First-principles data

* Zr<sub>4</sub>NbC<sub>4</sub> (space group #87): MS1 formation energy -0.78 eV per atom
* HfZr<sub>5</sub>Se<sub>6</sub> (space group #189): GGA-PBEsol volume 21.9 Å³ per atom
* Cu<sub>2</sub>MnHfS<sub>4</sub> (space group #121), +2% biaxial strain in the (010) plane, other dimensions held: GGA-PBEsol largest spin moment on one atom 4.029 μB, energy relative to the unstrained cell 8.157 meV/atom, mean in-plane stress, positive in tension 3.251 GPa
* Nb<sub>3</sub>CoNi<sub>2</sub>Si<sub>3</sub> (space group #156), on the lattice of Hf3CoNi2Si3: r²SCAN mean distance to the nearest neighbour 2.447 Å, mean distance from the Nb site to its first shell of neighbours 2.669 Å
* SrOsFeO<sub>6</sub> (space group #162): r²SCAN (remark: not the ground state) magnetic moment 0.32 μB per atom
* Sr<sub>2</sub>TaO<sub>4</sub> (space group #139), -1.5% uniaxial strain along [100]: GGA-PBEsol density of states within about 0.2 eV of the Fermi level 0.353 states/eV per atom, energy relative to the unstrained cell 3.155 meV/atom, uniaxial stress, positive in tension -4.242 GPa
* orthorhombic Zn2AlNSe2 (space group Cmc2_1, No. 36): GGA-PBEsol lowest optical phonon at the zone centre (negative if imaginary) 69.59 cm⁻¹
* NaTiSe<sub>4</sub> (space group #14), +3% biaxial strain in the (010) plane: GGA-PBEsol energy relative to the unstrained cell 7.045 meV/atom, mean in-plane stress, positive in tension 1.548 GPa